{"formula": "B2 IrAl", "sg": "Pm-3m", "case": "electrons", "xc": "r2SCAN + SOC", "remark": "The undoped crystal's own electrons and holes change the coefficient by 10 μV/K or more up to 10²¹ per cm³ at 300 K, up to 10²¹ at 600 K and up to 10²¹ at 900 K, and the second set's often at heavier doping and lower temperature too. Those values hang on the overlap, and on giving electrons and holes the same relaxation time. HSE06 gives these bands no gap", "maximum PF/τ at 300 K [×10¹⁰ W/(m K² s)]": 0.44, "maximum PF/τ at 600 K [×10¹⁰ W/(m K² s)]": 2.5, "maximum PF/τ at 900 K [×10¹⁰ W/(m K² s)]": 7.3}